First-principles data

tetragonal Ga6Zr2H [I4/mmm, tetragonal] | r2SCAN | calculated energy band gap: 0.00 eV
dolomite-type BaTiB2O6 | r2SCAN | heat of formation: -3.05 eV/atom
GaAs (dopant: Zn, doping density: 10^17.2/cm³, growth: 900 °C at anion share 0.3) | VASP (PBEsol with hybrid band edges) (remark: in holes, at the solubility limit) | log10 of the doping limit in cm⁻³: 19.80
orthorhombic HgAu2Th [Pmmn, orthorhombic] | r2SCAN | mass per unit volume: 15.22 g cm⁻³ | energy relative to competing phases: -17 meV per atom | cohesive energy per atom: 3.91 eV/atom | DOS(EF): 0.46 per eV per atom
Al primary knock-on atom in Si | PBEsol Born-Oppenheimer dynamics | minimum recoil energy for displacement: 8.33 eV
CuGaSe2 doped to 10^20.2 cm⁻³ with beryllium and grown in a hydrogen ambient (10^0 bar, 950 °C, anion share 1, copper share 1) | Our DFT code (r2SCAN) | acceptor depth: 0.0408 eV
CsThAu4 [P6/mmm] | r2SCAN | mass per unit volume: 11.13 g cm⁻³ | energy relative to competing phases: 44 meV per atom | cohesive energy per atom: 3.93 eV/atom | DOS(EF): 0.42 per eV per atom
monoclinic NbO5As [C2, monoclinic], (100) facet | r2SCAN+rVV10 | depth of the valence band maximum below the vacuum level in semilocal DFT: 9.09 eV | E_vac − E_CBM (semilocal DFT): 5.55 eV
tetragonal Ir2ScSi2 [I4/mmm, tetragonal] | PBEsol | mass per unit volume: 10.44 g cm⁻³ | DOS(EF): 0.39 per eV per atom
rhombohedral Cs2Ba2Mg3C6O18 [R-3, rhombohedral] | HSE06+D3 | heat of formation: -2.18 eV/atom
PrRh2B2 [Fddd] | r2SCAN | heat of formation: -0.75 eV/atom
hexagonal HgYP3O9 [P-6c2, hexagonal] | r2SCAN | self-trapping energy for holes: 0.83 eV | hole polaron level above the VBM: 2.24 eV